triclinic TlIn₃ZrTe₄ (space group P1̄, no. 2) | SCAN0 (remark: doubtful: it includes the strain energy of another functional's geometry) | alloy formation enthalpy from the C2/m parent compounds Tl₄ZrTe₄ and In₄ZrTe₄ -4.408 meV/atom